Calculated properties

| Compound | System | Functional | Distance between the W-W neighbours that the load stretches most (at the highest stress) [Å] | Radius of the largest void, to the nearest nucleus (at the highest stress) [Å] | Largest lateral slip between neighbouring atoms (at the highest stress) [Å] |
|---|---|---|---|---|---|
| Σ3 (111)[1-10] symmetric tilt grain boundary in bcc W | pulled along its normal at 0 K with the lateral lattice held, 30-site bicrystal 4.5 Å across at its narrowest with boundaries 14 Å apart, 450 eV cutoff, strain counted from the clean bicrystal's length | r²SCAN | 3.84 | 2.6 | 0.0 |